Zn(Si)-B(Si) in diamond cubic Si (total magnetic moment 1 μB for q = 0 and 0 μB for q = -1) was studied in HISS (remark: the spin is unsure), where its mass-weighted structural difference ΔQ = (Σ mi ΔR_i²)^½ between charge states 0 and -1 equals 1.38 amu^½ Å and its maximum ionic displacement between the 0 and -1 charge states equals 0.10 Å.
The reaction Si-H* + PH3 → Si-PH2* + H2 on Si0.5Ge0.5(100)-(2×1) slab with one H adsorbed on each atom of the surface dimers (slab cell with a surface area of 1.22 nm²) was studied in HSE06-D3(BJ)//r2SCAN+rVV10 (remark: not checked against measurements; one random arrangement of the alloy), where its final-state energy with products adsorbed, relative to reactants at infinite separation equals -0.42 eV, its reaction energy from the separated reactants to the separated products equals -0.36 eV and its energy required to desorb the gaseous product equals 0.06 eV.
the breaking of the Si-O bond in a cluster model of SiO2, Si(OSiH3)F2-OSiH3, on reaction with NH3 in the aqueous phase (microsolvated by 3 extra waters, 1 mol/L etchant, associative route) was studied in LC-ωPBE-D3(BJ)/SMD//B3LYP-D4 (remark: this method missed its lab check; the change with temperature is unreliable), where its log10 of the pseudo-first-order Eyring rate constant per bond in s⁻¹ at 80 °C and 1 mol/L etchant equals 3.3.
The V(O) defect in monoclinic HfO2 (P21/c, no. 14) (charge -2, spin 1, on the O site with 4 Hf at a mean 2.20 Å, about C1 symmetry, nucleus: O with 3 Hf at 2.02 to 2.12 Å, 3.81 Å from the atom with the most spin) was studied in r2SCAN on HSE06 geometries (remark: the ground state is unsure), where its ¹⁷O NQCC equals 0.74 MHz and its atomic spin population (Voronoi partitioning) equals 0.044 electrons.
Within r²SCAN, a Ga atom (bonded to 4 O; to 5 O without the defect; 2.37 Å from the defect) at interstitial H (charge -1; as H on metal; nearest metals Zn at 1.6 Å, Ga at 2.4 Å, Ga at 2.6 Å, Zn at 3.3 Å and Zn at 3.4 Å) in a-InGaZnO4 cooled at a rate of 270 × 10¹² K/s (remark: not checked against measurements; a learned potential made the glass; usually not the lowest form at this charge; includes a lasting rearrangement of the glass; without the cell's charged background, about 0.2 eV higher per unit of positive charge; with the core hole its sign may differ) is found to have an initial-state chemical shift of the Ga 1s binding energy from its mean in the defect-free film of -0.34 eV and an initial-state Ga 1s core-level binding energy shift relative to the same atom in the defect-free structure of -0.40 eV.
Within r²SCAN, an In atom (neighbours O at 2.06, 2.12, 2.17, 2.20 and 2.25 Å; nearest metal Zn at 3.04 Å; 2.66 Å from the defect) at interstitial H (charge +1; as a hydroxyl; nearest metals Zn at 2.4 Å, In at 2.7 Å, In at 2.7 Å, In at 2.7 Å and Ga at 3.4 Å) in non-crystalline In–Ga–Zn oxide with [In]:[Ga]:[Zn] = 3:1:2 (remark: not checked against measurements; a learned potential made the glass; without the cell's charged background, about 0.2 eV higher per unit of positive charge; with the core hole its sign may differ) is found to have an initial-state chemical shift of the In 1s binding energy from its mean in the defect-free film of 0.01 eV and an initial-state In 1s core-level binding energy shift relative to the same atom in the defect-free structure of 0.38 eV.
Within HSE06 on r2SCAN geometries, a Ga atom (bonded to 4 O at 1.83 to 1.89 Å) in non-crystalline In–Ga–Zn oxide with [In]:[Ga]:[Zn] = 4:2:3 (defect-free, melt-quenched sample 5) (remark: such values missed their lab check; a learned potential made the glass) is found to have a ⁷¹Ga C_Q of -14.0 MHz.
An O atom (bonded to 2 Si at 1.65 to 1.66 Å with an angle of 137°; 2.4 Å from the defect's centre; 0.1 Å into the Si from the Si/SiO2 interface at the channel's upper face) at a Si dangling bond (backed by two Si and one O) with added Br (charge 0; 0.2 Å into the Si from the Si/SiO2 interface at the channel's upper face) in a stack of HfO2/SiO2 on Si(001) was studied in r2SCAN ΔSCF on HSE06 geometries (remark: atoms' shifts narrowly missed their lab check; one small model of the interface), where its O 1s BE shift vs. the same atom without the defect equals 0.17 eV.